First-principles data

ordered Ga0.625Al0.375As (P1, triclinic), neutral interstitial Li, 32-atom simulation cell, with respect to the elemental phases
functional: DFT (LDA)
remark: doubtful: it includes the strain energy of another functional's geometry
defect formation energy: -0.07 eV

Pt7Sc3Si4 (P-1, triclinic), neutral antisite Si on the Pt sublattice (next to 4 Si), 28-atom simulation cell, with respect to the elemental phases
functional: PET-OMat-S (machine-learned potential)
defect formation energy: 2.16 eV

Sn3GaPt4Ca2 (P-4m2, tetragonal), neutral interstitial Ca, 30-atom simulation cell, with respect to the elemental phases
functional: DFT-PBEsol
defect formation energy: 1.06 eV

Nb3WAl2C2 (P3m1), neutral W interstitial, 32-atom cell, from the pure elements
functional: DFT-PBEsol
defect formation energy: 3.41 eV

Cu4BaAs2 (R-3m, rhombohedral), neutral vacancy on the As sublattice, 28-atom simulation cell, with respect to the elemental phases
functional: DFT-PBEsol
defect formation energy: 1.88 eV

TaSi2C3 (Cm, monoclinic), neutral vacancy on the Ta sublattice (site 1 of 2), 36-atom simulation cell, with respect to the elemental phases
functional: DFT-r2SCAN
defect formation energy: 1.74 eV

Bi2ZnPd9 (P4/mmm, tetragonal), neutral antisite Zn on the Pd sublattice (site 4 of 4), 24-atom simulation cell, with respect to the elemental phases
functional: DFT-HSE06
remark: doubtful: it includes the strain energy of another functional's geometry
defect formation energy: -0.25 eV

Al2Zn13 (R-3m, rhombohedral), neutral vacancy on the Zn sublattice (6-fold site), 30-atom cell, Al-rich growth conditions
functional: r²SCAN+D4
defect formation energy: 0.78 eV